Simulation summary

hybrid DFT (HSE06) gives LuP₂O₄Cl [P4/mmm, no. 123] a density ρ of 5.577 g/cc, a mean NN distance of 2.114 Å, a lattice parameter along the a axis of 3.480 Å, a unit cell dimension c of 8.271 Å and an avg. NN distance at the P site (4 neighbors) of 1.927 Å.
DFT (r2SCAN) predicts that InZnGa₆ [P4/mmm, no. 123] has a density ρ of 6.715 g/cc, a mean NN distance of 2.880 Å, a lattice parameter along the a axis of 4.073 Å, a unit cell dimension c of 8.925 Å and an avg. NN distance at the In site (12 neighbors) of 3.063 Å.
hybrid DFT (HSE06) predicts that Zn₃CdSSe₂Te [Cm, no. 8] has a density ρ of 5.181 g/cc, a mean NN distance of 2.461 Å, a lattice parameter along the a axis of 13.69 Å, a lattice constant b of 4.149 Å, a unit cell dimension c of 7.169 Å and a β (conventional cell) of 99.65 degrees.
DFT (r2SCAN) gives HfNb2MoO6 [R3] a density ρ of 7.774 g/cc, a mean NN distance of 2.091 Å and an avg. NN distance at the Nb site (6 neighbors) of 2.144 Å.